DFT results

- amorphous Ta61Zr39 oxide: r²SCAN+rVV10 (remark: a learned potential made the glass) mass density ρ$_m$ 6.822 g/cc, modulus of elasticity 102 GPa, average cation coordination 5.98, bond length (mean) 2.035 Å, E$_{form}$ -3.25 eV atom⁻¹
- a-Si$_{0.58}$K$_{0.3}$Ba$_{0.06}$Ge$_{0.06}$O$_x$: r²SCAN+rVV10 (remark: a learned potential made the glass) mass density ρ$_m$ 2.702 g/cc, modulus of elasticity 42.3 GPa, average cation coordination 5.01, bond length (mean) 2.222 Å, E$_{form}$ -2.78 eV atom⁻¹
- amorphous Si57K18P13Ge12 oxide: r²SCAN+rVV10 (remark: a learned potential made the glass) mass density ρ$_m$ 2.479 g/cc, modulus of elasticity 45.6 GPa, average cation coordination 4.55, bond length (mean) 1.975 Å, E$_{form}$ -2.66 eV atom⁻¹
- a-Ge–Se (32 at.% Ge and 68 at.% Se): r²SCAN+rVV10 (remark: a learned potential made the glass) mass density ρ$_m$ 4.142 g/cc, modulus of elasticity 15.6 GPa, CN_avg 2.64, bond length (mean) 2.380 Å, E$_{form}$ -0.193 eV atom⁻¹
- Co–Fe–Ta–B metallic glass (50 at.% Co, 26 at.% Fe, 9 at.% Ta and 15 at.% B): DFT-r2SCAN (remark: a learned potential made the glass) mass density ρ$_m$ 9.395 g/cc, CN_avg 12.2, bond length (mean) 2.496 Å, E$_{form}$ 0.0170 eV atom⁻¹
- amorphous germanium-selenium-sulfur (30 at.% Ge, 30 at.% Se and 40 at.% S): r²SCAN+rVV10 (remark: a learned potential made the glass) mass density ρ$_m$ 3.307 g/cc, modulus of elasticity 15.6 GPa, CN_avg 2.60, bond length (mean) 2.288 Å, E$_{form}$ -0.233 eV atom⁻¹
- a-Hf$_{0.72}$Ti$_{0.18}$La$_{0.1}$O$_x$: r²SCAN+rVV10 (remark: a learned potential made the glass) mass density ρ$_m$ 8.219 g/cc, modulus of elasticity 134 GPa, average cation coordination 6.36, bond length (mean) 2.126 Å, E$_{form}$ -3.67 eV atom⁻¹
- a-Bi$_{0.5}$Ti$_{0.5}$O$_x$: r²SCAN+rVV10 (remark: a learned potential made the glass) mass density ρ$_m$ 6.709 g/cc, modulus of elasticity 75.3 GPa, average cation coordination 5.68, bond length (mean) 2.144 Å, E$_{form}$ -2.42 eV atom⁻¹
- Co–Nb–Ta metallic glass (75 at.% Co, 17 at.% Nb and 8 at.% Ta): DFT-r2SCAN (remark: a learned potential made the glass) mass density ρ$_m$ 9.856 g/cc, CN_avg 12.5, bond length (mean) 2.618 Å, E$_{form}$ 0.0652 eV atom⁻¹
- a-SiKO$_x$ (Si:K = 88:12): r²SCAN+rVV10 (remark: a learned potential made the glass) mass density ρ$_m$ 2.216 g/cc, modulus of elasticity 56.1 GPa, average cation coordination 4.36, bond length (mean) 1.884 Å, E$_{form}$ -2.94 eV atom⁻¹
- a-As–Te–Se–S (5 at.% As, 40 at.% Te, 5 at.% Se and 50 at.% S): r²SCAN+rVV10 (remark: a learned potential made the glass) mass density ρ$_m$ 4.083 g/cc, modulus of elasticity 14.3 GPa, CN_avg 2.14, bond length (mean) 2.430 Å, E$_{form}$ 0.111 eV atom⁻¹
- amorphous Zr70La30 oxide: r²SCAN+rVV10 (remark: a learned potential made the glass) mass density ρ$_m$ 5.738 g/cc, modulus of elasticity 117 GPa, average cation coordination 6.61, bond length (mean) 2.246 Å, E$_{form}$ -3.71 eV atom⁻¹
- a-P–Te–S (5 at.% P, 50 at.% Te and 45 at.% S): r²SCAN+rVV10 (remark: a learned potential made the glass) mass density ρ$_m$ 4.301 g/cc, modulus of elasticity 17.4 GPa, CN_avg 2.24, bond length (mean) 2.493 Å, E$_{form}$ 0.0793 eV atom⁻¹
- a-Ta$_{0.5}$Te$_{0.5}$O$_x$: r²SCAN+rVV10 (remark: a learned potential made the glass) mass density ρ$_m$ 6.567 g/cc, modulus of elasticity 75.1 GPa, average cation coordination 4.86, bond length (mean) 1.956 Å, E$_{form}$ -2.14 eV atom⁻¹
- a-Ta$_{0.5}$Pb$_{0.3}$Ti$_{0.2}$O$_x$: r²SCAN+rVV10 (remark: a learned potential made the glass) mass density ρ$_m$ 7.422 g/cc, modulus of elasticity 66.1 GPa, average cation coordination 5.79, bond length (mean) 2.143 Å, E$_{form}$ -2.76 eV atom⁻¹
- a-Ta$_{0.44}$Si$_{0.36}$La$_{0.2}$O$_x$: a learned potential ρ$_{mass}$ 5.410 g/cc, total atomic number density 67.11 atoms/nm³, mean coordination of the cations 5.371
- a-B$_{0.43}$Si$_{0.32}$Zn$_{0.25}$O$_x$: r²SCAN+rVV10 (remark: a learned potential made the glass) mass density ρ$_m$ 2.791 g/cc, modulus of elasticity 51.1 GPa, average cation coordination 3.67, bond length (mean) 1.635 Å, E$_{form}$ -2.48 eV atom⁻¹
- a-Sb–Te–Se (40 at.% Sb, 5 at.% Te and 55 at.% Se): r²SCAN+rVV10 (remark: a learned potential made the glass) mass density ρ$_m$ 5.259 g/cc, modulus of elasticity 18.4 GPa, CN_avg 2.56, bond length (mean) 2.666 Å, E$_{form}$ -0.182 eV atom⁻¹
- amorphous Si90Ba5Zr5 oxide: r²SCAN+rVV10 (remark: a learned potential made the glass) mass density ρ$_m$ 2.554 g/cc, modulus of elasticity 57.2 GPa, average cation coordination 4.16, bond length (mean) 1.736 Å, E$_{form}$ -3.00 eV atom⁻¹
- amorphous Co89Hf11: DFT-r2SCAN (remark: a learned potential made the glass) mass density ρ$_m$ 9.996 g/cc, CN_avg 12.6, bond length (mean) 2.578 Å, E$_{form}$ 0.00298 eV atom⁻¹
- a-Ge–As–Sb–Te (29 at.% Ge, 22 at.% As, 19 at.% Sb and 30 at.% Te): r²SCAN+rVV10 (remark: a learned potential made the glass) mass density ρ$_m$ 5.538 g/cc, modulus of elasticity 31.1 GPa, CN_avg 3.07, bond length (mean) 2.657 Å, E$_{form}$ 0.0804 eV atom⁻¹
- amorphous W50Ni32P18: DFT-r2SCAN (remark: a learned potential made the glass) mass density ρ$_m$ 14.19 g/cc, CN_avg 11.8, bond length (mean) 2.667 Å, E$_{form}$ 0.0148 eV atom⁻¹
- a-Ge–As–Te (11.5 at.% Ge, 24 at.% As and 64.5 at.% Te): a learned potential ρ$_{mass}$ 5.319 g/cc, total atomic number density 29.49 atoms/nm³, ⟨CN⟩ 2.594
- calcium-titanium-iron metallic glass (70 at.% Ca, 20 at.% Ti and 10 at.% Fe): DFT-r2SCAN (remark: a learned potential made the glass) mass density ρ$_m$ 2.045 g/cc, CN_avg 12.2, bond length (mean) 3.608 Å, E$_{form}$ 0.159 eV atom⁻¹